Calculations on AgAl$_2$IO$_3$ in #8 with OFR2 yield a V/N of 16 Å^3/atom.